formula  functional  remark  longest Si-I bond length within the adsorbate [Å]
SiI3OCH(CH2N(CH3)2)(CH3) on the Ni/Si-terminated NiSi(010) surface (axis convention b < a < c)  rev-vdW-DF2  the surface itself rearranges  2.54